Calculated properties

formula, symmetry, system, method, remark, surface energy [J/m²]
CoAsTe, P213, "(001) surface, 8.9 Å film", MACE-MPA-0 (machine-learned potential), -, 0.67
Ag2AlY3, "P4/mmm, tetragonal", "(110) slab, 5.0 Å thick layer", SOGGA, doubtful: it includes the strain energy of another functional's geometry, 1.23
AgMg6Pt5, "P2/m, monoclinic", "(001) slab, 6.8 Å thick layer", BLYP, doubtful: it includes the strain energy of another functional's geometry, 0.85
As2Ga2InSb, "Imm2, orthorhombic", "(100) slab, 8.4 Å thick layer", GGA-PBEsol, -, 0.52